Computed values

HSE06 predicts that Au replacing Hf in monoclinic HfO2 (charge state -3, Au relaxed off-center, resembling an interstitial–vacancy pair) has a distance from Au to O (the 4th nearest O among the neighbors of Au and of its starting site) of 2.66 Å, a stretching force constant between Au and O (the 4th nearest O among the neighbors of Au and of its starting site) of 1.9 eV/Å², a distance from Au to O (the 5th nearest O among the neighbors of Au and of its starting site) of 3.09 Å, a stretching force constant between Au and O (the 5th nearest O among the neighbors of Au and of its starting site) of 0.3 eV/Å², a distance from Au to O (the 6th nearest O among the neighbors of Au and of its starting site) of 3.22 Å and a stretching force constant between Au and O (the 6th nearest O among the neighbors of Au and of its starting site) of -0.3 eV/Å².